With r2SCAN, we obtain for BaTe3O8 (C2/c) a n(Ba 5p) per atom summed over filled states of 5.9, a centre of gravity of the occupied Ba 5p states with respect to the top of the valence band of -9.84 eV, a n(Te 5s) per atom summed over filled states of 1.2, a centre of gravity of the occupied Te 5s states with respect to the top of the valence band of -8.56 eV, a n(Te 5p) per atom summed over filled states of 1.7 and a centre of gravity of the occupied Te 5p states with respect to the top of the valence band of -4.44 eV. Calculations on NaAg2AsO4 (I-42m) with r2SCAN yield a n(O 2p) per atom summed over filled states of 5.1 and a centre of gravity of the occupied O 2p states with respect to the top of the valence band of -3.21 eV. With r2SCAN+rVV10, we obtain for GeSbTe (Pnna) a n(Ge 4s) per atom summed over filled states of 1.4, a centre of gravity of the occupied Ge 4s states with respect to the top of the valence band of -8.95 eV, a n(Ge 4p) per atom summed over filled states of 2.6, a n(Sb 5s) per atom summed over filled states of 1.7, a centre of gravity of the occupied Sb 5s states with respect to the top of the valence band of -8.71 eV and a n(Sb 5p) per atom summed over filled states of 3.1. With r2SCAN, we obtain for LaMgGa2Al2 (P-3m1) a n(La 5d) per atom summed over filled states of 2.4, a La 5d-band center vs. EF (occupied states) of -2.08 eV, a n(La 4f) per atom summed over filled states of 0.1, a La 4f-band center vs. EF (occupied states) of -1.48 eV, a n(Ga 4s) per atom summed over filled states of 1.1 and a Ga 4s-band center vs. EF (occupied states) of -6.57 eV. Calculations on C15 TiBe2 with r2SCAN yield a n(Ti 3d) per atom summed over filled states of 2.7 and a Ti 3d-band center vs. EF (occupied states) of -1.32 eV. Calculations on AgCuSb2Se4 (C2) with r2SCAN+rVV10 yield a n(Ag 4d) per atom summed over filled states of 9.8, an Ag 4d-band center vs. EF (occupied states) of -4.30 eV, a n(Cu 3d) per atom summed over filled states of 9.8, a Cu 3d-band center vs. EF (occupied states) of -2.22 eV, a n(Sb 5s) per atom summed over filled states of 1.9 and a Sb 5s-band center vs. EF (occupied states) of -9.14 eV. With r2SCAN, we obtain for CrN (Cmcm) a n(Cr 3d) per atom summed over filled states of 4.4, a centre of gravity of the occupied Cr 3d states with respect to the top of the valence band of -2.61 eV, a n(N 2p) per atom summed over filled states of 4.2 and a centre of gravity of the occupied N 2p states with respect to the top of the valence band of -4.23 eV. Calculations on Ba4Y2Fe2O11 (Pmc21) with r2SCAN+U yield a n(Ba 5p) per atom summed over filled states of 5.9, a centre of gravity of the occupied Ba 5p states with respect to the top of the valence band of -11.13 eV, a n(Y 4d) per atom summed over filled states of 1.3, a centre of gravity of the occupied Y 4d states with respect to the top of the valence band of -2.58 eV, a n(Fe 3d) per atom summed over filled states of 5.7 and a centre of gravity of the occupied Fe 3d states with respect to the top of the valence band of -5.35 eV. Calculations on NbOF3 (P-42_1m) with r2SCAN+rVV10 yield a n(Nb 4d) per atom summed over filled states of 2.3, a centre of gravity of the occupied Nb 4d states with respect to the top of the valence band of -3.45 eV, a n(O 2p) per atom summed over filled states of 4.7, a centre of gravity of the occupied O 2p states with respect to the top of the valence band of -1.10 eV, a n(F 2p) per atom summed over filled states of 5.5 and a centre of gravity of the occupied F 2p states with respect to the top of the valence band of -2.73 eV. Calculations on EuNi2Si2 (I4/mmm) with r2SCAN yield a n(Eu 5d) per atom summed over filled states of 2.1, a Eu 5d-band center vs. EF (occupied states) of -3.46 eV, a n(Eu 4f) per atom summed over filled states of 6.7, a Eu 4f-band center vs. EF (occupied states) of -0.41 eV, a n(Ni 3d) per atom summed over filled states of 8.9 and a Ni 3d-band center vs. EF (occupied states) of -2.27 eV. With r2SCAN, we obtain for BaRh2In3 (Cmcm) a n(Ba 5p) per atom summed over filled states of 5.9, a Ba 5p-band center vs. EF (occupied states) of -14.05 eV, a n(Rh 4d) per atom summed over filled states of 8.5, a Rh 4d-band center vs. EF (occupied states) of -2.11 eV, a n(In 5s) per atom summed over filled states of 1.2 and an In 5s-band center vs. EF (occupied states) of -5.91 eV. With r2SCAN, we obtain for Ho5Si3B (P6_3/mcm) a n(Ho 5d) per atom summed over filled states of 2.1, a Ho 5d-band center vs. EF (occupied states) of -2.18 eV, a n(Si 3p) per atom summed over filled states of 3.1, a Si 3p-band center vs. EF (occupied states) of -1.94 eV, a n(B 2p) per atom summed over filled states of 2.3 and a B 2p-band center vs. EF (occupied states) of -1.34 eV.